Calculated properties

We ran PBEsol on HSE06 geometries on V_Y in cubic yttrium sesquioxide (Ia-3) (charge +1, spin 1, on the Y site with 6 O at a mean 2.28 Å, about C1 symmetry, nucleus: Y with 6 O at 2.21 to 2.33 Å, 2.28 Å from the atom with the most spin) (remark: the state is in doubt; the isotropic part lacks core polarization) and found that its A_iso(⁸⁹Y) is 2.72 MHz and its anisotropic ⁸⁹Y hyperfine parameter b (A∥ = a + 2b) is 0.07 MHz.